First-principles data

According to PBE+D3(BJ), ordered In0.75Ga0.25Se0.5S0.5 (P3m1, no. 156) (-4.5% biaxial strain in the (0001) plane, other dimensions held) has an average nearest-neighbor distance of 2.508 Å, a min. Se–1NN distance of 2.456 Å and a longest Se–neighbour distance in the first coordination sphere of 2.591 Å.

At the PBE level, W4Mo (Fmmm) (-1.5% biaxial strain in the (100) plane, other dimensions held) shows an average nearest-neighbor distance of 2.723 Å, a min. W–1NN distance of 2.720 Å and a longest W–neighbour distance in the first coordination sphere of 2.735 Å.

At the LDA level, ScTaO4 (P-4m2) (remark: doubtful) shows an average nearest-neighbor distance of 1.994 Å, a min. Ta–1NN distance of 1.959 Å and a longest Ta–neighbour distance in the first coordination sphere of 1.959 Å.

At the PBE level, CuS2Y (I-42d, no. 122) (on the lattice of CuInS2) shows an average nearest-neighbor distance of 2.362 Å and an average distance from the Y site to its 4 nearest neighbors of 2.564 Å.